First-principles data

We ran HSE06 hybrid DFT on a Re substitutional on Zr in monoclinic zirconia (P2_1/c, No. 14) (with the pure elements as reservoirs) (remark: a hybrid suits this metal reservoir poorly; not checked against measurements) and found that its formation energy at the VBM for charge state -3 is 22.00 eV.
When an I substitutional on Te in rhombohedral bismuth telluride (on the 3a site with 6 Bi neighbours at a mean 3.27 Å, in the growth that favours it most, with chemical potentials relative to the elements of -1.06 eV for I and -0.45 eV for Te) is calculated with r²SCAN+rVV10 with HSE06 band edges (remark: not checked against measurements), the formation energy at the VBM for charge state +1 is 0.01 eV and the E_form (EF at midgap) is 0.43 eV.
When interstitial Fe in wurtzite BeO (P63mc) (in the growth that favours it most, with chemical potentials relative to the elements of 0 eV for Fe) is calculated with r²SCAN with HSE06 band edges (remark: a lower state may be missing; the guest may have taken a host atom's site; not checked against measurements), the formation energy at the VBM for charge state +2 is 0.02 eV.
We ran HSE06 hybrid DFT on a Ru substitutional on Al in Al7BN8 (Cm, No. 8) (an ordered alloy, on the 4b site with 4 N neighbours at a mean 1.90 Å, with the pure elements as reservoirs) (remark: a hybrid suits this metal reservoir poorly; not checked against measurements) and found that its formation energy at the VBM for charge state -1 is 8.77 eV, its formation energy at the VBM for charge state -2 is 12.79 eV and its formation energy at the VBM for charge state -3 is 17.08 eV.
When Cl in an interstitial position in fluorite calcium fluoride (with the pure elements as reservoirs) is calculated with HSE06 hybrid DFT (remark: a lower state may be missing; the guest may have taken a host atom's site; not checked against measurements), the formation energy at the VBM for charge state +3 is -0.99 eV.
We ran r²SCAN+rVV10 with HSE06 band edges on Co on Al's site in Al2SbAs (P-4m2) (an ordered alloy, in the growth that favours it most, with chemical potentials relative to the elements of -0.6 eV for Co and -0.47 eV for Al) (remark: the defect may not keep this charge in a larger cell; not checked against measurements) and found that its formation energy at the VBM for charge state +1 is 2.43 eV.
We ran r²SCAN with HSE06 band edges on interstitial K in zinc-blende AlP (F-43m) (in the growth that favours it most, with chemical potentials relative to the elements of -0.47 eV for K) (remark: a lower state may be missing; not checked against measurements) and found that its formation energy at the VBM for charge state +1 is 2.69 eV and its E_form (EF at midgap) is 3.84 eV.
We ran r²SCAN+rVV10 with HSE06 band edges on Au on In's site in In3AlAs4 (P-43m) (an ordered alloy, in the growth that favours it most, with chemical potentials relative to the elements of 0 eV for Au and -0.69 eV for In) (remark: not checked against measurements) and found that its formation energy at the VBM for charge state 0 is 1.46 eV, its formation energy at the VBM for charge state -1 is 2.06 eV, its formation energy at the VBM for charge state -2 is 3.08 eV and its E_form (EF at midgap) is 1.46 eV.
We ran r²SCAN with HSE06 band edges + a hydrogenic model with r²SCAN's band mass on Br on S's site in zinc-blende CdS (F-43m) (in the growth that favours it most, with chemical potentials relative to the elements of -1.6 eV for Br and -1.61 eV for S) (remark: not checked against measurements) and found that its formation energy at the VBM for charge state 0 is 0.58 eV.
When F in an interstitial position in ordered GeSe0.25S0.75 (P-1, No. 2) (an ordered alloy, in the growth that favours it most, with chemical potentials relative to the elements of -3.34 eV for F) is calculated with r²SCAN+rVV10 with HSE06 band edges (remark: a lower state may be missing; not checked against measurements), the formation energy at the VBM for charge state +1 is 0.16 eV, the formation energy at the VBM for charge state 0 is 1.24 eV, the formation energy at the VBM for charge state -1 is 1.94 eV and the E_form (EF at midgap) is 0.96 eV.
When Ti in an interstitial position in ordered In0.25Al0.75As (P-43m, No. 215) (an ordered alloy, in the growth that favours it most, with chemical potentials relative to the elements of -1.36 eV for Ti) is calculated with r²SCAN with HSE06 band edges (remark: a lower state may be missing; an unsure finite-size correction; not checked against measurements), the formation energy at the VBM for charge state +4 is 0.69 eV and the formation energy at the VBM for charge state +3 is 0.81 eV.
When a vanadium substitutional on Al in ordered Ga0.5Al0.5Sb (P-4m2, No. 115) (an ordered alloy, in the growth that favours it most, with chemical potentials relative to the elements of -0.36 eV for V and -0.36 eV for Al) is calculated with r²SCAN+rVV10 with HSE06 band edges (remark: not checked against measurements), the formation energy at the VBM for charge state 0 is 1.28 eV, the formation energy at the VBM for charge state -1 is 2.26 eV and the E_form (EF at midgap) is 1.28 eV.
We ran r²SCAN+rVV10 with HSE06 band edges on a Te substitutional on Se in ordered Mg0.5Zn0.5Se (P-4m2, No. 115) (an ordered alloy, in the growth that favours it most, with chemical potentials relative to the elements of 0 eV for Te and -0.59 eV for Se) (remark: not checked against measurements) and found that its formation energy at the VBM for charge state +2 is 0.39 eV, its formation energy at the VBM for charge state 0 is 0.28 eV and its E_form (EF at midgap) is 0.28 eV.
When a Li substitutional on Zr in zircon (ZrSiO4) (in the growth that favours it most, with chemical potentials relative to the elements of -3.11 eV for Li and -9.26 eV for Zr) is calculated with r²SCAN with HSE06 band edges (remark: not checked against measurements), the formation energy at the VBM for charge state 0 is 7.87 eV and the formation energy at the VBM for charge state -1 is 8.56 eV.
When interstitial N in cristobalite-like GeSe2 (I-42d) (in the growth that favours it most, with chemical potentials relative to the elements of -1.03 eV for N) is calculated with r²SCAN+rVV10 with HSE06 band edges (remark: a lower state may be missing; not checked against measurements), the formation energy at the VBM for charge state +2 is 2.60 eV, the formation energy at the VBM for charge state +1 is 2.44 eV, the formation energy at the VBM for charge state 0 is 3.28 eV, the formation energy at the VBM for charge state -1 is 4.62 eV and the E_form (EF at midgap) is 3.28 eV.
We ran r²SCAN with HSE06 band edges on Pt in an interstitial position in rhombohedral lithium niobate (R3c, No. 161) (in the growth that favours it most, with chemical potentials relative to the elements of 0 eV for Pt) (remark: a lower state may be missing; the guest may have taken a host atom's site; not checked against measurements) and found that its formation energy at the VBM for charge state +2 is -2.08 eV and its formation energy at the VBM for charge state 0 is 4.49 eV.
We ran r²SCAN with HSE06 band edges on a P substitutional on O in rhombohedral yttrium oxyfluoride (R-3m, No. 166) (in the growth that favours it most, with chemical potentials relative to the elements of -0.05 eV for P and -4.14 eV for O) (remark: an unsure finite-size correction; not checked against measurements) and found that its formation energy at the VBM for charge state +7 is -15.07 eV.
When interstitial Au in rutile GeO2 (P42/mnm) (in the growth that favours it most, with chemical potentials relative to the elements of 0 eV for Au) is calculated with r²SCAN with HSE06 band edges (remark: a lower state may be missing; not checked against measurements), the formation energy at the VBM for charge state +2 is 4.27 eV, the formation energy at the VBM for charge state +1 is 6.23 eV and the E_form (EF at midgap) is 8.03 eV.
When a B substitutional on Se in ordered ZnSe0.25S0.75 (P-43m, No. 215) (an ordered alloy, in the growth that favours it most, with chemical potentials relative to the elements of -0.04 eV for B and -1.7 eV for Se) is calculated with r²SCAN with HSE06 band edges (remark: not checked against measurements), the formation energy at the VBM for charge state +3 is 1.29 eV, the formation energy at the VBM for charge state +2 is 2.47 eV, the formation energy at the VBM for charge state +1 is 3.35 eV, the formation energy at the VBM for charge state 0 is 4.43 eV, the formation energy at the VBM for charge state -1 is 5.62 eV and the formation energy at the VBM for charge state -2 is 7.94 eV.
We ran r²SCAN+rVV10 with HSE06 band edges on interstitial W in rock-salt PbSe (Fm-3m) (in the growth that favours it most, with chemical potentials relative to the elements of 0 eV for W) (remark: a lower state may be missing; not checked against measurements) and found that its formation energy at the VBM for charge state +6 is 2.31 eV, its formation energy at the VBM for charge state +5 is 2.26 eV, its formation energy at the VBM for charge state +4 is 2.26 eV, its formation energy at the VBM for charge state +3 is 2.81 eV and its E_form (EF at midgap) is 3.70 eV.
We ran r²SCAN with HSE06 band edges on Si on O's site in alpha-Ga2O3 (R-3c) (in the growth that favours it most, with chemical potentials relative to the elements of -2.39 eV for Si and -3.34 eV for O) (remark: not checked against measurements) and found that its formation energy at the VBM for charge state +2 is 0.13 eV.
When a K substitutional on Hf in ordered Hf0.5Zr0.5O2 (P2_1, No. 4) (an ordered alloy, in the growth that favours it most, with chemical potentials relative to the elements of -2.19 eV for K and -9.21 eV for Hf) is calculated with r²SCAN with HSE06 band edges + a polaron self-interaction correction (remark: not checked against measurements), the formation energy at the VBM for charge state -2 is 8.24 eV.
We ran HSE06 hybrid DFT on C on O's site in MgZnO2 (Pmc21) (an ordered alloy, on the 2a site with 2 Mg + 2 Zn neighbours at a mean 1.98 Å, with the pure elements as reservoirs) (remark: an unsure finite-size correction; not checked against measurements) and found that its formation energy at the VBM for charge state +6 is -0.53 eV.
We ran r²SCAN+rVV10 with HSE06 band edges on Ru in an interstitial position in ordered AlSb0.75As0.25 (P-43m, No. 215) (an ordered alloy, in the growth that favours it most, with chemical potentials relative to the elements of -1.3 eV for Ru) (remark: a lower state may be missing; not checked against measurements) and found that its formation energy at the VBM for charge state +2 is 1.97 eV, its formation energy at the VBM for charge state +1 is 2.41 eV, its formation energy at the VBM for charge state 0 is 3.15 eV, its formation energy at the VBM for charge state -1 is 4.54 eV and its E_form (EF at midgap) is 3.13 eV.
We ran r²SCAN with HSE06 band edges on a Re substitutional on Al in ordered In0.5Al0.5P (P-4m2, No. 115) (in the growth that favours it most, with chemical potentials relative to the elements of -0.13 eV for Re and -0.83 eV for Al) (remark: an unsure finite-size correction; not checked against measurements) and found that its formation energy at the VBM for charge state -3 is 9.64 eV.
When Ni in an interstitial position in monoclinic arsenic triselenide (P2_1/c, No. 14) (in the growth that favours it most, with chemical potentials relative to the elements of -0.76 eV for Ni) is calculated with r²SCAN+rVV10 with HSE06 band edges (remark: a lower state may be missing; not checked against measurements), the formation energy at the VBM for charge state +3 is -0.01 eV, the formation energy at the VBM for charge state +2 is -0.24 eV, the formation energy at the VBM for charge state +1 is 0.27 eV, the formation energy at the VBM for charge state 0 is 1.00 eV, the formation energy at the VBM for charge state -1 is 2.80 eV and the formation energy at the VBM for charge state -2 is 4.58 eV.
When a Sc substitutional on Ga in GaP (gallium phosphide) (in the growth that favours it most, with chemical potentials relative to the elements of -3.39 eV for Sc and -1.05 eV for Ga) is calculated with r²SCAN with HSE06 band edges (remark: not checked against measurements), the formation energy at the VBM for charge state 0 is 1.79 eV, the formation energy at the VBM for charge state -1 is 4.09 eV and the E_form (EF at midgap) is 1.79 eV.
We ran r²SCAN+rVV10 with HSE06 band edges on Si on Te's site in Mg3CdTe4 (P-43m) (an ordered alloy, in the growth that favours it most, with chemical potentials relative to the elements of 0 eV for Si and -1.03 eV for Te) (remark: an unsure finite-size correction; not checked against measurements) and found that its formation energy at the VBM for charge state +4 is 1.32 eV.
We ran r²SCAN with HSE06 band edges on Ni in an interstitial position in ordered Ga0.25Al0.75P (P-43m, No. 215) (an ordered alloy, in the growth that favours it most, with chemical potentials relative to the elements of -0.47 eV for Ni) (remark: a lower state may be missing; the defect may not keep this charge in a larger cell; not checked against measurements) and found that its formation energy at the VBM for charge state -1 is 4.23 eV.
We ran HSE06 hybrid DFT on a B substitutional on P in ordered Ga0.75Al0.25P (P-43m, No. 215) (an ordered alloy, with the pure elements as reservoirs) (remark: not converged with the cell's size; not checked against measurements) and found that its formation energy at the VBM for charge state 0 is 4.33 eV.
We ran r²SCAN+rVV10 with HSE06 band edges on Ag in an interstitial position in rhombohedral bismuth selenide (in the growth that favours it most, with chemical potentials relative to the elements of 0 eV for Ag) (remark: a lower state may be missing; not checked against measurements) and found that its formation energy at the VBM for charge state +1 is -0.25 eV and its E_form (EF at midgap) is 0.16 eV.
We ran r²SCAN with HSE06 band edges on a P substitutional on N in ordered In0.125Al0.875N (Cm, No. 8) (an ordered alloy, on the 2a site with 4 Al neighbours at a mean 1.94 Å, with chemical potentials relative to the elements of -1.29 eV for P and -0.2 eV for N) (remark: an unsure finite-size correction; not checked against measurements) and found that its formation energy at the VBM for charge state +5 is 2.99 eV.